crystal & case & functional & remark & result \\
\hline
BCl$_{3}$ adsorbed on F-terminated Si(111), with one F on each top Si atom & non-dissociative adsorption, θ = 0.87 nm⁻² & HSE06-D3//r²SCAN+rVV10 & not checked against measurements; an idealized termination; at best metastable, as a reacted form is lower in r2SCAN+rVV10 & adsorption energy (negative if bound) -0.28 eV \\
non-crystalline SiOₓ of composition x = 1.5 (Si$_{44}$O$_{66}$ cell) & one HF molecule, at one cell's bottleneck, in a ring of 8 Si and 7 O atoms, centred 1.81 Å from the nearest atom of the undisturbed glass, closest contact H to O 1.68 Å & transition-state theory on r²SCAN+rVV10 & not checked against measurements; the glass is a bond-switching model; uncertain by an order of magnitude or more; a real film may be far more permeable & log10 of that cell's dilute-gas permeability in mol/(m s Pa) at 200 °C -20.1; log10 of that cell's dilute-gas permeability in mol/(m s Pa) at 400 °C -18.5; log10 of that cell's dilute-gas permeability in mol/(m s Pa) at 900 °C -16.8 \\
ZrS$_{2}$ monolayer on a polar single-layer CuGaP$_{2}$Se$_{6}$ substrate & polar dipole away from ZrS$_{2}$ → toward ZrS$_{2}$, √3×√3 on 1×1 rotated 30°, polar layer strained & r²SCAN+rVV10 & not checked against measurements & change in total energy per unit area -1.19 meV/Å²; change in electrostatic potential difference (top vacuum minus bottom vacuum) 0.668 V; change in valence band offset (ZrS$_{2}$ VBM minus polar-layer VBM) -0.296 eV; CBO change (ZrS$_{2}$ minus polar layer) -0.332 eV; shift in mean atomic-site electrostatic potential of ZrS$_{2}$ with respect to that of the polar layer 0.320 V \\
bare diamond(100) with symmetric dimers (2×1) & etch step CF4(g) → CF3 (on 1 C) + F (on 1 C) (CF4 breaking its C-F bond), computational cell spanning 1.01 nm² in the surface plane & HSE06-D3(BJ)//r²SCAN+rVV10 & its k-points omit Γ, so the gap may be too wide; r2SCAN+rVV10's magnetism here may be an artefact & calculated energy gap E$_{g}$ of the thin slab with its surface states prior to the reaction 2.64 eV; E$_{HOMO}$ (slab, before reaction, vs. vacuum) -6.36 eV; vacuum-aligned LUMO level of the starting slab -3.73 eV; calculated transition-state bandgap of the thin slab with surface states 1.94 eV; calculated E$_{gap}$ (thin slab, incl. surface states, products adsorbed) 2.75 eV \\